step from cyclo[C(C(CH2)(CH3))CHCHC(CH3)CHCH]* and O* (initial state) to cyclo[C(C(CH2)2)CHCHC(CH3)CHCH]* and OH* (final state) on the Ru(10-15) facet | RPBE//rev-vdW-DF2 (remark: not checked against measurements) | reaction energy with each species adsorbed separately 0.41 eV